DFT results

Task: estimate the DFT (r2SCAN) result for a neutral Zn vacancy (site 1 of 2) in MgZn3F8 in Immm (36-atom cell).
Answer: net spin moment of the cell 2 μB and largest spin moment on one atom 0.229 μB

Task: estimate the DFT-PBEsol result for a neutral tin antisite on the scandium site (Sn(Sc)) in ScLiSn in F-43m, No. 216 (24-atom simulation cell, with respect to the elemental phases) (remark: doubtful: it includes the strain energy of another functional's geometry).
Answer: defect formation energy 1.20 eV